Relaxed structures from a DFT study of a Ge dangling bond (backed by three O) near the interface of GeO2 on Ge(001)

They can include metastable forms and reference structures, such as a clean host or a free molecule. Learned potentials proposed many of the starting structures, and made any amorphous part.

A reaction's end (FGe124H6O63, net moment 1 μB), relaxed in HSE06:
194
Lattice="11.3532 0 0 0 11.3532 0 0.4811 -0.3806 28.5721" pbc="T T T"
O 8.151 2.061 -0.001
H 4.341 9.298 0.08
O 5.017 4.84 0.155
O 5.829 0.556 0.565
O 8.584 8.242 0.828
O 3.165 2.843 0.864
H 11.159 5.449 1.033
Ge 7.215 1.354 1.331
Ge 2.042 7.432 1.308
Ge 9.771 9.483 1.327
Ge 1.982 1.65 1.443
Ge 4.287 4.032 1.546
Ge 3.865 9.173 1.51
Ge 10.203 4.386 1.573
Ge 7.456 7.127 1.677
Ge 0.2 8.398 2.666
Ge 3.051 11.181 2.722
Ge 8.612 11.189 2.671
Ge 0.193 2.745 2.768
Ge 5.92 2.777 2.846
Ge 2.951 5.639 2.773
Ge 5.737 8.361 2.88
Ge 8.739 5.609 3.053
Ge 10.075 1.266 4.102
Ge 4.489 1.254 4.175
Ge 1.556 4.198 4.208
Ge 1.524 9.878 4.161
Ge 7.191 9.864 4.189
Ge 7.262 4.163 4.33
Ge 4.402 6.912 4.297
Ge 10.224 7.056 4.284
Ge 3.025 2.726 5.545
Ge 8.715 2.69 5.613
Ge 2.963 8.426 5.592
Ge 8.681 8.463 5.583
Ge 0.115 11.255 5.601
Ge 5.817 5.543 5.724
Ge 0.205 5.585 5.696
Ge 5.856 11.256 5.675
Ge 1.574 1.332 6.975
Ge 10.107 4.138 7.041
Ge 7.278 7.026 7.018
Ge 4.404 9.821 7.028
Ge 7.291 1.31 7.069
Ge 4.399 4.1 7.077
Ge 1.612 7.005 7.084
Ge 10.071 9.849 7.057
Ge 2.98 -0.091 8.403
Ge 0.186 2.731 8.446
Ge 8.674 5.582 8.417
Ge 5.846 8.416 8.447
Ge 8.681 -0.099 8.504
Ge 5.852 2.711 8.472
Ge 3.013 5.563 8.49
Ge 0.147 8.41 8.455
Ge 7.267 4.178 9.843
Ge 1.592 9.835 9.835
Ge 4.396 1.297 9.852
Ge 10.131 1.321 9.887
Ge 1.581 4.138 9.898
Ge 4.455 6.987 9.884
Ge 10.076 6.979 9.867
Ge 7.242 9.829 9.9
Ge 8.707 2.79 11.246
Ge 0.2 -0.127 11.276
Ge 5.776 -0.118 11.285
Ge 3.02 2.717 11.306
Ge 5.852 5.549 11.297
Ge 11.496 5.565 11.282
Ge 3.023 8.437 11.257
Ge 8.665 8.394 11.301
Ge 7.204 1.395 12.569
Ge 1.593 7.007 12.631
Ge 1.63 1.252 12.717
Ge 4.426 4.152 12.736
Ge 10.106 4.159 12.741
Ge 7.237 6.971 12.724
Ge 10.133 9.81 12.681
Ge 4.384 9.832 12.769
Ge 8.629 -0.033 13.88
Ge 5.853 2.717 14.138
Ge 11.572 2.682 14.076
Ge 2.967 5.603 14.08
Ge 0.237 8.385 14.116
Ge 5.782 8.365 14.145
Ge 8.681 5.601 14.151
Ge 2.993 -0.121 14.271
Ge 7.318 9.861 15.302
Ge 10.065 1.247 15.364
Ge 1.629 4.114 15.482
Ge 10.187 6.962 15.545
Ge 4.523 1.259 15.645
Ge 7.263 4.163 15.552
Ge 4.274 7.017 15.615
Ge 1.558 9.768 15.72
Ge 9.175 8.942 16.551
Ge 10.893 10.763 16.712
Ge 8.949 2.883 16.772
Ge 3.335 3.029 16.903
Ge 11.354 5.263 16.876
Ge 5.643 5.45 16.869
Ge 6.03 11.123 16.893
O 10.097 4.099 17.292
Ge 2.952 8.394 17.276
O 4.499 4.24 17.489
H 6.917 0.62 17.8
H 0.595 5.641 18.212
O 6.391 6.408 18.164
O 8.428 8.805 18.16
O 10.82 0.129 18.341
O 8.462 2.157 18.313
O 2.529 2.469 18.373
Ge 4.71 9.711 18.377
O 2.095 7.431 18.569
O 3.974 11.062 19.246
O 10.687 7.485 19.337
O 6.763 3.895 19.562
O 5.52 8.713 19.601
Ge 6.367 7.195 19.725
Ge 9.204 8.382 19.657
O 1.104 9.715 19.691
Ge 8.259 3.004 19.815
Ge 0.964 7.984 19.797
Ge 11.081 10.773 19.903
Ge 2.624 2.95 20.044
O 9.654 3.97 20.177
O 3.871 4.141 20.265
O 7.965 7.447 20.423
O 1.136 3.736 20.459
O 9.717 9.831 20.493
Ge 5.522 4.39 20.707
Ge 3.989 0.214 20.9
O 5.648 6.115 20.91
O 11.505 0.698 20.964
O 2.9 1.555 21.042
O 8.043 1.892 21.136
O 5.61 0.69 21.326
Ge 10.977 3.86 21.304
O 1.24 7.55 21.464
O 3.527 10.215 21.882
Ge 6.588 1.897 22.101
O 10.916 5.381 22.107
O 5.9 3.505 22.163
O 10.708 2.709 22.575
O 5.677 8.382 22.582
Ge 11.284 1.07 22.654
Ge 0.42 6.713 22.772
Ge 4.43 9.485 23.172
O 10.139 -0.044 23.289
O 1.396 1.001 23.588
O 10.425 7.526 23.587
O 6.991 1.503 23.729
O 3.396 2.931 23.658
O 7.689 6.399 23.706
Ge 6.1 7.151 23.772
O 1.684 6.27 23.898
O 4.652 6.132 23.97
H 3.941 3.582 24.108
O 3.231 8.617 24.092
O 5.053 10.801 24.13
Ge 6.592 0.069 24.626
Ge 2.124 2.215 24.601
Ge 9.221 6.716 24.591
Ge 3.175 6.939 24.55
O 7.925 10.296 24.562
Ge 9.538 -0.333 24.926
O 0.957 3.473 24.932
O 10.043 5.255 25.122
O 6.014 8.199 25.178
O 10.481 9.696 25.585
O 2.875 1.46 25.98
Ge 11.261 4.355 25.974
O 8.707 7.597 26.019
F 11.34 0.961 26.239
O 6.454 0.637 26.272
O 3.068 6.722 26.281
H 10.918 1.803 26.543
Ge 7.077 8 26.527
O 1.762 10.101 26.558
O 10.37 3.07 26.84
Ge 11.539 9.453 26.924
O 11.801 7.732 27.023
Ge 2.659 0.136 27.076
O 0.877 5.116 27.209
O 6.384 6.607 27.303
Ge 1.751 6.641 27.452
O 6.891 9.437 27.492
O 4.213 10.795 27.495
Ge 5.947 10.931 27.547
O 8.116 4.367 27.694
Ge 9.337 3.265 28.285
O 10.817 9.937 28.446
O 1.81 0.679 28.502
Ge 6.941 5.431 28.465

A reaction's end (FGe124H6O63, net moment 1 μB), relaxed in HSE06:
194
Lattice="11.3532 0 0 0 11.3532 0 0.4811 -0.3806 28.5721" pbc="T T T"
O 8.146 2.044 0.009
H 4.321 9.332 0.094
O 5.006 4.839 0.158
O 5.802 0.56 0.563
O 8.58 8.241 0.825
O 3.154 2.831 0.869
H 11.155 5.435 1.042
Ge 7.199 1.357 1.328
Ge 2.047 7.442 1.316
Ge 9.759 9.485 1.332
Ge 1.968 1.654 1.48
Ge 4.275 4.028 1.546
Ge 3.862 9.187 1.529
Ge 10.181 4.375 1.561
Ge 7.454 7.118 1.673
Ge 0.196 8.402 2.668
Ge 8.596 11.193 2.672
Ge 0.174 2.758 2.779
Ge 5.91 2.778 2.85
Ge 2.945 5.639 2.775
Ge 3.046 11.188 2.75
Ge 5.739 8.358 2.879
Ge 8.741 5.606 3.052
Ge 10.067 1.265 4.105
Ge 4.489 1.259 4.19
Ge 1.55 4.2 4.215
Ge 1.515 9.877 4.172
Ge 7.188 9.861 4.194
Ge 7.257 4.166 4.329
Ge 4.398 6.911 4.297
Ge 10.219 7.057 4.285
Ge 3.021 2.731 5.553
Ge 8.708 2.69 5.614
Ge 2.959 8.423 5.595
Ge 8.68 8.463 5.588
Ge 0.106 11.257 5.607
Ge 5.814 5.543 5.726
Ge 0.2 5.588 5.701
Ge 5.855 11.255 5.682
Ge 1.568 1.334 6.978
Ge 10.102 4.139 7.042
Ge 7.274 7.026 7.02
Ge 4.4 9.82 7.031
Ge 7.289 1.311 7.074
Ge 4.396 4.104 7.083
Ge 1.608 7.006 7.089
Ge 10.066 9.849 7.063
Ge 2.976 -0.091 8.405
Ge 0.181 2.732 8.447
Ge 8.67 5.583 8.419
Ge 5.842 8.416 8.449
Ge 8.678 -0.098 8.51
Ge 5.848 2.713 8.475
Ge 3.01 5.564 8.495
Ge 0.144 8.412 8.459
Ge 7.264 4.179 9.846
Ge 1.589 9.836 9.838
Ge 4.393 1.297 9.854
Ge 10.128 1.323 9.891
Ge 1.578 4.138 9.9
Ge 4.452 6.988 9.887
Ge 10.073 6.98 9.868
Ge 7.238 9.83 9.902
Ge 8.704 2.792 11.249
Ge 0.197 -0.126 11.279
Ge 5.773 -0.117 11.287
Ge 3.017 2.717 11.307
Ge 5.849 5.55 11.299
Ge 11.493 5.566 11.283
Ge 3.021 8.439 11.259
Ge 8.662 8.394 11.302
Ge 7.201 1.396 12.57
Ge 1.591 7.007 12.631
Ge 1.628 1.252 12.719
Ge 4.422 4.152 12.736
Ge 10.104 4.161 12.743
Ge 7.236 6.972 12.725
Ge 10.13 9.811 12.683
Ge 4.382 9.833 12.77
Ge 8.625 -0.032 13.881
Ge 5.85 2.719 14.139
Ge 11.572 2.684 14.076
Ge 2.965 5.604 14.08
Ge 5.782 8.367 14.145
Ge 11.588 8.385 14.115
Ge 8.68 5.603 14.153
Ge 2.991 -0.122 14.273
Ge 7.315 9.864 15.305
Ge 10.065 1.249 15.362
Ge 1.628 4.116 15.483
Ge 10.186 6.965 15.547
Ge 4.52 1.26 15.645
Ge 7.26 4.166 15.551
Ge 4.275 7.017 15.612
Ge 1.558 9.764 15.718
Ge 9.175 8.948 16.549
Ge 10.897 10.766 16.708
Ge 8.946 2.885 16.767
Ge 3.335 3.031 16.903
Ge 11.351 5.262 16.876
Ge 5.643 5.453 16.87
Ge 6.023 11.123 16.897
O 10.089 4.103 17.291
Ge 2.948 8.383 17.274
O 4.502 4.238 17.489
H 6.908 0.617 17.81
H 0.592 5.625 18.216
O 6.387 6.415 18.168
O 8.428 8.813 18.159
O 10.843 0.134 18.34
O 8.464 2.162 18.312
O 2.534 2.468 18.377
Ge 4.698 9.711 18.377
O 2.099 7.396 18.556
O 3.957 11.061 19.247
O 10.679 7.465 19.327
O 6.767 3.909 19.56
Ge 9.21 8.383 19.65
O 5.514 8.72 19.606
Ge 6.367 7.206 19.727
O 1.121 9.677 19.651
Ge 8.263 3.015 19.809
Ge 0.964 7.949 19.78
Ge 11.119 10.755 19.886
Ge 2.631 2.961 20.043
O 9.658 3.979 20.182
O 3.866 4.167 20.253
O 7.965 7.463 20.425
O 1.139 3.74 20.463
O 9.747 9.828 20.481
Ge 5.519 4.401 20.698
Ge 3.994 0.221 20.898
O 5.656 6.124 20.915
O 11.613 0.656 20.952
O 2.926 1.579 21.056
O 8.042 1.896 21.123
O 5.622 0.675 21.315
Ge 10.979 3.852 21.307
O 1.225 7.525 21.452
O 3.524 10.235 21.895
Ge 6.585 1.899 22.084
O 5.87 3.494 22.148
O 10.923 5.347 22.156
O 10.711 2.656 22.538
Ge 11.325 1.038 22.625
O 5.688 8.4 22.586
Ge 0.421 6.704 22.782
O 10.192 -0.16 23.153
Ge 4.439 9.5 23.175
H 8.412 3.765 23.599
O 10.422 7.527 23.586
O 1.332 0.985 23.706
O 7.001 1.506 23.71
O 3.402 2.87 23.654
O 7.696 6.413 23.712
Ge 6.108 7.163 23.773
O 1.701 6.293 23.898
H 3.909 3.59 24.041
O 4.658 6.147 23.958
O 3.24 8.638 24.098
O 5.067 10.812 24.136
O 7.927 10.312 24.53
Ge 6.594 0.099 24.631
Ge 2.099 2.26 24.626
Ge 9.229 6.708 24.609
Ge 3.188 6.958 24.553
Ge 9.569 10.858 24.726
O 0.97 3.551 24.897
O 10.067 5.282 25.167
O 6.017 8.206 25.183
F 9.543 0.974 25.595
O 10.478 9.702 25.595
Ge 11.267 4.337 26.023
O 8.708 7.627 26.013
O 2.787 1.564 26.068
O 6.459 0.635 26.278
O 3.106 6.757 26.285
Ge 7.073 7.989 26.537
O 1.663 10.268 26.462
O 10.45 3.076 26.896
Ge 11.546 9.474 26.936
O 0.511 7.774 27.01
Ge 2.661 0.181 27.099
O 0.925 5.141 27.209
O 6.395 6.588 27.3
O 4.203 10.784 27.434
Ge 1.79 6.652 27.456
O 6.883 9.433 27.494
Ge 5.941 10.925 27.547
O 8.109 4.336 27.697
Ge 9.359 3.23 28.252
O 10.803 9.942 28.444
Ge 6.948 5.405 28.464
O 1.809 0.625 28.552
